Computed values

r2SCAN on HSE06 geometries gives an aluminum-for-gallium substitution next to a fluorine-for-nitrogen substitution (Al_Ga–F_N) in wurtzite GaN (No. 186) (charge +1, spin 1/2, about Cs symmetry, nucleus: Ga with 4 N at 1.94 to 1.95 Å, 3.13 Å from the atom with the most spin, mean of 2 alike) (remark: this charge is never the stable one; the sign means little, as η is near 1) a CQ(⁶⁹Ga) of -3.56 MHz.